Simulation summary

formula, symmetry, functional, average electron effective mass [m0]
MgGa₂Se₂S₂, "R-3m, rhombohedral", r2SCAN+rVV10, 0.18
Li13P4N10Cl3, Fm-3m, r2SCAN, 0.70